Simulation summary

According to DFT-r2SCAN, Zr8Hg5C6 (space group P2/m) has a magnetic moment per atom of 0.0 Bohr magnetons per atom.
According to DFT-r2SCAN, the (110) surface of Li4RhIrPd8Ag6In12 (space group F-43m) (remark: on the Li2RhIrPd4Ag2In6 side of (110), next to Ir) has an E_a(CH4(g) dissociative adsorption, r2SCAN) of 0.74 eV, a dissociation barrier of adsorbed CH4 (r2SCAN) of 0.86 eV, a TS energy for CH4 bond scission calculated with the r2SCAN meta-GGA of 0.74 eV and a dissociative chemisorption energy of CH4 with fragments on neighbouring sites at the r²SCAN level of 0.07 eV.
According to DFT-HSE06, NaCoTiO4 (sodium cobalt titanium oxide) (space group P-1) has a theoretical E_g^dir of 4.22 eV.
At the DFT-r2SCAN level, the Mn4SiB4(071) surface (space group Immm) shows a surface formation energy of 2.1 J/m².
At the r²SCANh level, La2IrTa3O12 (space group P21) shows a magnetic moment per atom of 0.0 Bohr magnetons per atom.
At the r²SCAN+D4 level, Sb2AsS2 (space group C2/m) shows a bulk modulus of 32 GPa.
At the DFT-r2SCAN level, RhTaO4 (rhodium tantalum oxide) (space group Cmm2) shows a magnetic moment per atom of 0.0 Bohr magnetons per atom.
At the r²SCAN+rVV10 level, AgBa4NaAs2Te2 (space group Pmmn) shows a bulk modulus of 37 GPa.
According to DFT-r2SCAN, the B2 CoFe(210) surface has a work function of 4.3 eV.
At the r²SCAN+rVV10 level, CdGe3Se4 (space group R3m) shows a bulk modulus of 41 GPa.
At the a fit to the RPA's screening (on r²SCAN's bands) level, NaAgAl2F8 (sodium silver aluminum fluoride) (space group Amm2) shows a screening wavenumber of 1.44 Å⁻¹.
According to DFT-r2SCAN, CsOs16Si14Sb2 (space group I4/mmm) has a magnetic moment per atom of 0.0 Bohr magnetons per atom.
According to DFT-r2SCAN, Zr3In2C2Bi2 (space group R-3m) has a magnetic moment per atom of 0.0 Bohr magnetons per atom.
According to DFT-r2SCAN, Ti3Os5Ge2 (titanium osmium germanide) (space group I4/m) has a crystallographic density D_x of 14.50 g cm⁻³, an energy relative to competing phases of -4 meV per atom and an E_coh of 6.76 eV atom⁻¹.
At the DFT-r2SCAN level, the (111) surface of MoGaGe (space group Fdd2) (remark: on the Ga side of (111), next to Ga and Mo) shows a dissociative chemisorption energy of CO with fragments on neighbouring sites at the r²SCAN level of -1.29 eV.
At the r²SCAN+rVV10 level, the Sc4CsO2N3(0001) surface (space group R-3m) shows a work function of 1.7 eV.